Calculated properties

[DFT (r2SCAN)] amorphous In-Ga-Zn oxide (In:Ga:Zn = 4:1:1), In atom (with a share of the trapped electrons; neighbours O at 2.10, 2.13 and 2.14 Å; nearest metal In at 2.74 Å; 3.69 Å from the defect) at interstitial H (charge -1; as a hydroxyl; nearest metals Zn at 2.5 Å, In at 2.5 Å, In at 2.7 Å, In at 2.8 Å and In at 3.0 Å) (remark: such values missed their lab check, which had only other elements; a learned potential made the glass; metals trap two of the electrons, and in HSE06 such forms are almost never as stable as charge +1; includes a lasting rearrangement of the glass): quadrupole coupling constant C_Q of ¹¹⁵In = -307 MHz, asymmetry ηQ of the quadrupole coupling tensor = 0.74
[LAK on r2SCAN geometries] amorphous In-Ga oxide (In:Ga = 2:1), In atom (bonded to 5 O at 2.07 to 2.25 Å), defect-free, quenched sample 6 (remark: such values missed their lab check, which had only other elements; a learned potential made the glass; the sign means little, as η is near 1): quadrupole coupling constant C_Q of ¹¹⁵In = -174 MHz
[HSE06 on r2SCAN geometries] indium zinc oxide (amorphous, 5 In per 1 Zn), In atom (bonded to 5 O; 2.85 Å from the defect) at two interstitial H from a split H2 (charge 0; as one H on metal and a hydroxyl; the metals nearest to either H are In at 1.8 Å, Zn at 2.3 Å, Zn at 2.4 Å, In at 2.8 Å and In at 2.8 Å) (remark: such values missed their lab check, which had only other elements; a learned potential made the glass): quadrupole coupling constant C_Q of ¹¹⁵In = -266 MHz
[LAK on r2SCAN geometries] non-crystalline InGaZnO4 formed by cooling at 3 kelvin per picosecond, In atom (bonded to 6 O; 3.71 Å from the defect) at interstitial H (charge +1; as a hydroxyl; nearest metals Ga at 2.5 Å, In at 2.7 Å, Ga at 2.9 Å, In at 3.1 Å and Zn at 3.1 Å) (remark: such values missed their lab check, which had only other elements; a learned potential made the glass): quadrupole coupling constant C_Q of ¹¹⁵In = -176 MHz
[HSE06 on r2SCAN geometries] amorphous InGaZnO_x (In/Ga/Zn molar ratio 3/2/1), In atom (bonded to 5 O; 2.62 Å from the defect) at interstitial H (charge +1; as a hydroxyl; nearest metals In at 2.5 Å, In at 2.5 Å, In at 2.6 Å, In at 3.1 Å and Ga at 3.3 Å) (remark: such values missed their lab check, which had only other elements; a learned potential made the glass): quadrupole coupling constant C_Q of ¹¹⁵In = 260 MHz